compound	case	method	remark	result
porous OSG (SiCOH) with CH3/Si = 2/3 (Si₂₇C₁₈O₄₅H₅₄ cell)	reaction Si-CH3 + NH3 → Si-NH2 + CH4 of one molecule with one Si-CH3 bond, at one 1.84 Å bond picked for a low transition state and for a low product, with the attacked Si bonded to 3 O and 1 C, and the leaving C to 3 H and 1 Si at angles of 111°, 111° and 111° to the bond, with the molecule beside it, before it reacts	r²SCAN+rVV10	the glass is a bond-switching model	Bader charge of the attacked Si 3.15 e; Bader charge of the leaving C -0.78 e; Bader charge of the molecule's N -1.20 e; Bader charge of the transferred H 0.40 e
amorphous Si₃₆N₂₂C₂₈H₅₄ (SiCN:H, [H] = 39 at.%)	reaction Si-H + H2 → Si-H + H2 of one molecule with one Si-H bond, at one 1.46 Å bond picked for a low product, with the attacked Si bonded to 1 H and 3 N, and the leaving H to 1 Si, with the molecule beside it, before it reacts	r²SCAN+rVV10	the glass is a bond-switching model	Bader charge of the attacked Si 3.00 e; Bader charge of the leaving H -0.71 e; Bader charge of the molecule's attacking H -0.01 e; Bader charge of the transferred H 0.00 e
amorphous SiC:H dielectric whose H atomic fraction is 42% (represented by Si₄₀C₄₄H₆₀)	reaction Si-C + H2O → Si-OH + H-C of one molecule with one Si-C bond, at one 1.9 Å bond picked as typical, with the attacked Si bonded to 4 C, and the leaving C to 2 H and 2 Si at angles of 106°, 108° and 109° to the bond, with the molecule beside it, before it reacts	r²SCAN+rVV10	the glass is a bond-switching model	Bader charge of the attacked Si 2.76 e; Bader charge of the leaving C -1.40 e; Bader charge of the molecule's O -1.24 e; Bader charge of the transferred H 0.61 e